Sc5Ga3N8 (R-3m) | r2SCAN0 | volume per atom 10.5 Å³ per atom